According to rev-vdW-DF2//r²SCAN+rVV10, H2S adsorbed on α-quartz SiO2(10-10) with 7.6 vicinal silanols per nm² (coverage 0.76 per nm², intact) (remark: the same calculation in r2SCAN+rVV10 missed its lab check) has an Ead (negative values indicate attraction to the surface) of -0.34 eV.